DFT results

When the (110) surface plane of Pt3AuZn4 (P4/mmm) (d_slab = 10.1 Å) is calculated with HISS, the work function is 4.70 eV.

We ran PBEsol on the (110) surface of TaNi2Ga (Fm-3m) (4.2 Å film) and found that its surface energy is 2.12 J/m².

We ran TM on UPS (P4/nmm) and found that its density of states within about 0.4 eV of the Fermi level is 1.227 states/eV per atom, its spin polarisation near the Fermi level is 69.54 % and its largest spin moment on one atom is 2.032 μB. When UPS (P4/nmm) is measured, the ordered moment is 1.6 μB (ZrSiS type, for U).

When Al3GaAs4 (P-43m) is calculated with r2SCAN, the bulk modulus is 76 GPa.

When Sc3RuCo2Sn3 (P-62m) is calculated with BEEF-vdW, the density of states within about 0.2 eV of the Fermi level is 0.699 states/eV per atom and the spin polarisation near the Fermi level is -6.32 %.

We ran MACE-MPA-0 (machine-learned potential) on the (100) surface plane of Sr2HfTe4 (Pbam) (d_slab = 8.2 Å) and found that its surface energy is 0.54 J/m².

When a (001) film of NiCu (about 8 Å thick ({10-11} on the underlying hexagonal axes), with Co for the outermost Cu) is calculated with vdW-DF-cx, the calculated band gap is 0.00 eV.

When a neutral vanadium vacancy (Vac(V)) (next to 6 Ga and 6 V) in V5Ga3 (I-4m2) (32-atom supercell) is calculated with HSEsol, the density of states within about 0.4 eV of the Fermi level is 0.465 states/eV per atom.

When Pb incorporated on the Al sublattice (PbAl) in AlBiS2 (C2/m) (site fraction 1/8) is calculated with PBEsol (remark: doubtful), the density of states within about 0.4 eV of the Fermi level is 0.164 states/eV per atom.

We ran HSE06 on BaSr3Zr2S4Te4 (Amm2) and found that its density is 4.803 g/cm³, its mean distance to the nearest neighbour is 2.851 Å, its lattice constant a is 7.022 Å, its lattice constant b is 7.023 Å, its lattice constant c is 17.12 Å and its mean distance from Ba to its 9 nearest neighbours is 3.468 Å.

We ran r2SCAN on the (10-10) surface plane of FeCo5 (P-3m1) (d_slab = 6.8 Å) (remark: doubtful: it includes the strain energy of another functional's geometry) and found that its surface energy is 3.02 J/m².

We ran r2SCAN on TiNb2C (P6_3/mmc) and found that its formation energy is -0.36 eV per atom.

When Ag2SiTe3 (Cm) is calculated with r2SCAN, the lattice constant a is 7.752 Å, the lattice constant b is 13.08 Å, the lattice constant c is 4.353 Å, the density is 5.693 g/cm³, the mean distance to the nearest neighbour is 2.610 Å and the mean distance from Si to its 4 nearest neighbours is 2.584 Å.

When the (11-20) surface plane of BaMgAu2Al2 (P-3m1) (d_slab = 6.7 Å) is calculated with PBEsol, the work function is 3.73 eV.

We ran PBEsol on a neutral La-on-Ti antisite (LaTi) (site 2 of 3) in LiLa4Ti3O12 (P-1) (40-atom supercell) and found that its density of states within about 0.4 eV of the Fermi level is 0.175 states/eV per atom and its largest spin moment on one atom is 0.000 μB.

When the (10-10) surface plane of La3Pd2NiSn3 (P-62m) (d_slab = 19.7 Å) is calculated with PBEsol, the density of states within about 0.2 eV of the Fermi level is 0.439 states/eV per atom.